DFT results

Formula & Symmetry & System & Theory & Remark & Formation enthalpy [eV] \\
\hline
Sc3Ga2AlN6 & Cm & neutral Ga vacancy (site 2 of 2), 36-atom cell, from the pure elements & r2SCAN & - & 6.67 \\
Si3C & P-4m2 & neutral Si vacancy (next to 4 Si), 32-atom cell, C-rich & PBE & - & -0.42 \\
rhombohedral MoW2N3 & R32, rhombohedral & neutral vacant W site, 24-atom supercell, elemental reference states & revTPSS & doubtful: it includes the strain energy of another functional's geometry & -1.66 \\
trigonal ordered HfS1.5Se0.5 & P3m1, trigonal & neutral S self-interstitial, 24-atom supercell, elemental reference states & PBE & doubtful: it includes the strain energy of another functional's geometry & 1.50 \\
monoclinic Ta2W3Ge5Si5 & Cm, monoclinic & neutral vacant Si site (next to 1 Ge, 4 Si, 4 Ta and 1 W), 45-atom supercell, elemental reference states & r2SCAN & - & 2.87 \\
rhombohedral ordered Ge0.1Si0.9 & R3m, rhombohedral & neutral interstitial Ar, Ge-rich case, periodic cell with 40 atoms & PET-OMat-S (machine-learned potential) & doubtful: the cell, or its vacuum, may be too small for this result & 5.63 \\
orthorhombic ordered In0.25Ga0.75Sb0.75As0.25 & Amm2, orthorhombic & neutral interstitial Cu, 32-atom supercell, elemental reference states & r2SCAN & - & 1.39 \\
GeSi5N8 & Pm & neutral N vacancy (site 5 of 8), 28-atom cell, from the pure elements & LDA & doubtful: it includes the strain energy of another functional's geometry & 6.08 \\
trigonal In2AlP3 & P3m1, trigonal & neutral interstitial Ar, 24-atom supercell, elemental reference states & LDA & doubtful: it includes the strain energy of another functional's geometry & 3.67 \\
orthorhombic InAl2P3 & Pmm2, orthorhombic & neutral vacant P site (site 3 of 4), 24-atom supercell, elemental reference states & SevenNet-l3i5 (machine-learned potential) & - & 3.32 \\
monoclinic ordered Mg0.25Cd0.75Se0.5Te0.5 & Pm, monoclinic & neutral Te self-interstitial, 32-atom supercell, elemental reference states & PET-OMAD-S+D3(BJ) (machine-learned potential) & - & 1.43 \\
tetragonal FePtNi6 & P4/mmm, tetragonal & neutral vacant Ni site (next to 4 Fe and 8 Ni), 32-atom supercell, elemental reference states & TPSS & doubtful: it includes the strain energy of another functional's geometry & 2.11 \\
monoclinic ordered In0.4Ga0.4Al0.2P & Cm, monoclinic & neutral interstitial Cu, 30-atom supercell, elemental reference states & LDA & doubtful: it includes the strain energy of another functional's geometry & 1.73 \\
In2PAs & Pmm2 & neutral As vacancy (site 3 of 3), 24-atom cell, from the pure elements & PBE & - & 2.29 \\
trigonal TaMoSSe3 & P3m1, trigonal & neutral vacant Ta site, 24-atom supercell, elemental reference states & LDA & doubtful: it includes the strain energy of another functional's geometry & 4.00 \\
monoclinic HfGe2SiO8 & P2, monoclinic & neutral vacant Ge site (site 1 of 2), 24-atom supercell, elemental reference states & RPBE & doubtful: it includes the strain energy of another functional's geometry & 9.20 \\
rhombohedral ordered AlP0.5As0.25Sb0.25 & R3m, rhombohedral & neutral As antisite on the Al site (next to 4 P), 32-atom supercell, elemental reference states & PET-MAD-S 1.6 (machine-learned potential) & - & 2.71 \\
tetragonal ordered BaZr0.5Hf0.5O3 & P4/mmm, tetragonal & neutral vacant O site (next to 1 Hf and 1 Zr), 30-atom supercell, elemental reference states & PBE & - & 6.55 \\
monoclinic In2AlPAs2 & Cm, monoclinic & neutral vacant P site, 36-atom supercell, elemental reference states & MACE-MPA-0 (machine-learned potential) & - & 2.33 \\
orthorhombic NbW3Se8 & Pmm2, orthorhombic & neutral Se antisite on the W site (site 1 of 3), 24-atom supercell, elemental reference states & PBE+D3(BJ) & - & 4.43 \\
monoclinic Sb2OTe2 & C2/m, monoclinic & neutral Sb antisite on the Te site (site 2 of 2), 30-atom supercell, elemental reference states & MACE-MPA-0+D3(BJ) (machine-learned potential) & - & 0.79 \\
hexagonal molybdenum mononitride & P6_3/mmc, hexagonal & neutral interstitial C, N-rich case, periodic cell with 32 atoms & LAK & doubtful: it includes the strain energy of another functional's geometry & 4.66 \\
MgCdZn2O4 & P3m1 & neutral Zn-on-Cd antisite, 32-atom cell, from the pure elements & PET-OMat-S (machine-learned potential) & - & -1.03 \\
Cs2PdCl4 & P4/mmm & neutral Cl vacancy, 28-atom cell, from the pure elements & PET-OMat-S (machine-learned potential) & - & 2.55 \\